## V2CoPt (space group P4/mmm)
DFT (r2SCAN) results
n(V 3d) per atom summed over filled states: 3.9
V 3d-band center vs. EF (occupied states): -1.85 eV
n(Co 3d) per atom summed over filled states: 7.8
Co 3d-band center vs. EF (occupied states): -2.01 eV
n(Pt 5d) per atom summed over filled states: 8.8
Pt 5d-band center vs. EF (occupied states): -4.60 eV

## Ga(SO4)F (space group P-1)
DFT (r2SCAN) results
n(Ga 4s) per atom summed over filled states: 0.5
normalized first moment of the occupied Ga 4s projected density of states about the VBM: -7.98 eV
n(Ga 4p) per atom summed over filled states: 0.8
normalized first moment of the occupied Ga 4p projected density of states about the VBM: -5.95 eV
n(S 3p) per atom summed over filled states: 1.2
normalized first moment of the occupied S 3p projected density of states about the VBM: -6.24 eV

## La2ZrS5 (space group Pnma)
DFT (r2SCAN) results
n(La 5d) per atom summed over filled states: 1.8
n(La 4f) per atom summed over filled states: 0.2
normalized first moment of the occupied La 4f projected density of states about the VBM: -1.90 eV
n(Zr 4d) per atom summed over filled states: 2.5
n(S 3p) per atom summed over filled states: 4.7
normalized first moment of the occupied S 3p projected density of states about the VBM: -2.50 eV

## Ni7InSb2 (space group I4/mmm)
DFT (r2SCAN) results
n(Ni 3d) per atom summed over filled states: 8.9
Ni 3d-band center vs. EF (occupied states): -1.69 eV
n(In 5s) per atom summed over filled states: 1.3
In 5s-band center vs. EF (occupied states): -6.85 eV
n(In 5p) per atom summed over filled states: 2.5
In 5p-band center vs. EF (occupied states): -3.88 eV

## Gd3MgPdCd2Ga2 (space group Amm2)
DFT (r2SCAN) results
n(Cd 4d) per atom summed over filled states: 9.9
Cd 4d-band center vs. EF (occupied states): -8.92 eV
n(Ga 4s) per atom summed over filled states: 1.3
Ga 4s-band center vs. EF (occupied states): -6.03 eV
n(Ga 4p) per atom summed over filled states: 2.8
Ga 4p-band center vs. EF (occupied states): -1.57 eV

## Cs2(OH)I (space group P21/m)
r2SCAN+rVV10 results
n(I 5p) per atom summed over filled states: 5.7
normalized first moment of the occupied I 5p projected density of states about the VBM: -0.85 eV

## MgZnPtO4 (space group Imma)
DFT (r2SCAN) results
n(Zn 3d) per atom summed over filled states: 9.9
normalized first moment of the occupied Zn 3d projected density of states about the VBM: -5.32 eV
n(Pt 5d) per atom summed over filled states: 7.7
normalized first moment of the occupied Pt 5d projected density of states about the VBM: -3.99 eV
n(O 2p) per atom summed over filled states: 5.2
normalized first moment of the occupied O 2p projected density of states about the VBM: -3.85 eV

## AuInS (space group P21/c)
DFT (r2SCAN) results
n(Au 5d) per atom summed over filled states: 9.5
normalized first moment of the occupied Au 5d projected density of states about the VBM: -3.76 eV
n(In 5s) per atom summed over filled states: 1.2
normalized first moment of the occupied In 5s projected density of states about the VBM: -5.07 eV
n(In 5p) per atom summed over filled states: 1.7
n(S 3p) per atom summed over filled states: 4.7

## BaLaMg2Ru (space group P4/mmm)
DFT (r2SCAN) results
n(Ru 4d) per atom summed over filled states: 7.8
Ru 4d-band center vs. EF (occupied states): -2.00 eV

## FeCrO2Br2 (space group Pmm2)
r2SCAN+U+rVV10 results
n(Br 4p) per atom summed over filled states: 5.4
normalized first moment of the occupied Br 4p projected density of states about the VBM: -2.42 eV

## Tl3Bi2InSe6 (space group C2/m)
r2SCAN+rVV10 results
n(In 5s) per atom summed over filled states: 1.0
normalized first moment of the occupied In 5s projected density of states about the VBM: -5.93 eV
n(In 5p) per atom summed over filled states: 1.6
n(Se 4p) per atom summed over filled states: 4.5
normalized first moment of the occupied Se 4p projected density of states about the VBM: -2.41 eV

## ZrNiSb (space group Pnma)
DFT (r2SCAN) results
n(Zr 4d) per atom summed over filled states: 3.3
Zr 4d-band center vs. EF (occupied states): -2.36 eV
n(Ni 3d) per atom summed over filled states: 9.0
Ni 3d-band center vs. EF (occupied states): -2.12 eV
n(Sb 5s) per atom summed over filled states: 1.5
Sb 5s-band center vs. EF (occupied states): -10.82 eV

## La3Ni4In7 (space group C2/m)
DFT (r2SCAN) results
n(In 5s) per atom summed over filled states: 1.1
In 5s-band center vs. EF (occupied states): -5.71 eV
n(In 5p) per atom summed over filled states: 2.1
In 5p-band center vs. EF (occupied states): -2.70 eV

## La2BiAsO6 (space group Cmc21)
DFT (r2SCAN) results
n(O 2p) per atom summed over filled states: 4.9
normalized first moment of the occupied O 2p projected density of states about the VBM: -2.69 eV

## La2Pd3CuZn4 (space group P-4m2)
DFT (r2SCAN) results
n(La 5d) per atom summed over filled states: 2.3
La 5d-band center vs. EF (occupied states): -2.38 eV
n(La 4f) per atom summed over filled states: 0.2
La 4f-band center vs. EF (occupied states): -1.87 eV
n(Pd 4d) per atom summed over filled states: 9.5
Pd 4d-band center vs. EF (occupied states): -3.25 eV

## NiInZrSe3 (space group Cmcm)
DFT (r2SCAN) results
n(Ni 3d) per atom summed over filled states: 8.8
Ni 3d-band center vs. EF (occupied states): -1.94 eV
n(In 5s) per atom summed over filled states: 1.8
In 5s-band center vs. EF (occupied states): -3.65 eV
n(In 5p) per atom summed over filled states: 1.0
n(Zr 4d) per atom summed over filled states: 2.9

## Ba3Ga3Si (space group Imm2)
DFT (r2SCAN) results
n(Si 3p) per atom summed over filled states: 3.3
Si 3p-band center vs. EF (occupied states): -2.27 eV

## NiIr (space group Pmma)
DFT (r2SCAN) results
n(Ni 3d) per atom summed over filled states: 8.7
Ni 3d-band center vs. EF (occupied states): -2.20 eV
n(Ir 5d) per atom summed over filled states: 7.9
Ir 5d-band center vs. EF (occupied states): -3.81 eV

## Sr8MgCu2 (space group C2/m)
DFT (r2SCAN) results
n(Cu 3d) per atom summed over filled states: 9.9
Cu 3d-band center vs. EF (occupied states): -2.74 eV

## Mg2NiIrGe2 (space group Ibam)
DFT (r2SCAN) results
n(Ge 4p) per atom summed over filled states: 3.5
Ge 4p-band center vs. EF (occupied states): -3.73 eV

## Li2MnAlO4 (space group P21/c)
r2SCAN+U results
n(Mn 3d) per atom summed over filled states: 5.0
normalized first moment of the occupied Mn 3d projected density of states about the VBM: -3.11 eV
n(Al 3p) per atom summed over filled states: 0.7
normalized first moment of the occupied Al 3p projected density of states about the VBM: -4.18 eV
n(O 2p) per atom summed over filled states: 5.2
normalized first moment of the occupied O 2p projected density of states about the VBM: -2.97 eV

## CsWCl6 (space group R-3)
r2SCAN+U+rVV10 results
n(Cs 5p) per atom summed over filled states: 6.0
normalized first moment of the occupied Cs 5p projected density of states about the VBM: -6.71 eV
n(W 5d) per atom summed over filled states: 4.1
n(Cl 3p) per atom summed over filled states: 5.4
normalized first moment of the occupied Cl 3p projected density of states about the VBM: -2.43 eV

## ordered Hg0.5Cd0.5InI2 (space group C2/m)
r2SCAN+rVV10 results
n(In 5p) per atom summed over filled states: 1.2
n(I 5p) per atom summed over filled states: 5.4
normalized first moment of the occupied I 5p projected density of states about the VBM: -2.79 eV

## Sb2O2(Se2O5)(SeO3)2 (space group Pc)
DFT (r2SCAN) results
n(O 2p) per atom summed over filled states: 4.8
normalized first moment of the occupied O 2p projected density of states about the VBM: -3.08 eV

## Sr4GaP4 (space group P42/nmc)
r2SCAN+rVV10 results
n(Ga 4s) per atom summed over filled states: 1.0
Ga 4s-band center vs. EF (occupied states): -7.29 eV
n(Ga 4p) per atom summed over filled states: 2.1
n(P 3p) per atom summed over filled states: 4.5
P 3p-band center vs. EF (occupied states): -1.23 eV

## MoPt9Zn2 (space group P4/mmm)
DFT (r2SCAN) results
n(Mo 4d) per atom summed over filled states: 5.1
Mo 4d-band center vs. EF (occupied states): -3.57 eV
n(Pt 5d) per atom summed over filled states: 9.0
Pt 5d-band center vs. EF (occupied states): -3.60 eV
n(Zn 3d) per atom summed over filled states: 10
Zn 3d-band center vs. EF (occupied states): -7.11 eV

## Ca2PdZn3Ge4 (space group P-4m2)
DFT (r2SCAN) results
n(Ge 4p) per atom summed over filled states: 3.6
Ge 4p-band center vs. EF (occupied states): -3.08 eV

## Ni5Zn2AlB2 (space group P4/mbm)
DFT (r2SCAN) results
n(Ni 3d) per atom summed over filled states: 8.9
Ni 3d-band center vs. EF (occupied states): -2.53 eV
n(Zn 3d) per atom summed over filled states: 10
Zn 3d-band center vs. EF (occupied states): -7.64 eV
n(Al 3p) per atom summed over filled states: 2.7
Al 3p-band center vs. EF (occupied states): -4.19 eV

## Na5V7O14 (space group P1)
r2SCAN+U results
n(V 3d) per atom summed over filled states: 3.1
normalized first moment of the occupied V 3d projected density of states about the VBM: -3.11 eV
n(O 2p) per atom summed over filled states: 5.0
normalized first moment of the occupied O 2p projected density of states about the VBM: -4.48 eV

## CaY2Cu3 (space group P4/mmm)
DFT (r2SCAN) results
n(Y 4d) per atom summed over filled states: 2.4
Y 4d-band center vs. EF (occupied states): -1.94 eV
n(Cu 3d) per atom summed over filled states: 9.7
Cu 3d-band center vs. EF (occupied states): -3.06 eV

## C6H4CdN4S2 (space group P21/m)
r2SCAN+rVV10 results
n(Cd 4d) per atom summed over filled states: 10
normalized first moment of the occupied Cd 4d projected density of states about the VBM: -7.14 eV
n(C 2p) per atom summed over filled states: 2.3
normalized first moment of the occupied C 2p projected density of states about the VBM: -4.96 eV
n(N 2p) per atom summed over filled states: 3.5
normalized first moment of the occupied N 2p projected density of states about the VBM: -3.83 eV

## Sc4RhPd5 (space group C2/m)
DFT (r2SCAN) results
n(Sc 3d) per atom summed over filled states: 1.7
Sc 3d-band center vs. EF (occupied states): -2.75 eV
n(Rh 4d) per atom summed over filled states: 8.5
Rh 4d-band center vs. EF (occupied states): -2.61 eV
n(Pd 4d) per atom summed over filled states: 9.3
Pd 4d-band center vs. EF (occupied states): -3.62 eV